Simulation summary

Calculations on a neutral Cu-on-Ru antisite in Y2Ru3Cu (space group R-3m) (24-atom cell, from the pure elements) with LDA (remark: doubtful: it includes the strain energy of another functional's geometry) yield a defect formation energy of 0.02 eV.
Calculations on a neutral Ti-on-Hf antisite in HfTiInAl (space group P4mm) (32-atom cell, from the pure elements) with r2SCAN+SOC (remark: doubtful: it includes the strain energy of another functional's geometry) yield a defect formation energy of -0.08 eV.
With MS-PBEl, we obtain for neutral V_{In} (site 2 of 2) in In2Ga5PAs6 (space group #160) (vs. pure elements, 42 atoms/cell) (remark: doubtful: it includes the strain energy of another functional's geometry) a defect formation energy of 2.19 eV.
Calculations on a neutral Tl vacancy in Tl2ZnSiTe4 (space group I-42m) (32-atom cell, from the pure elements) with r2SCAN yield a defect formation energy of 1.28 eV.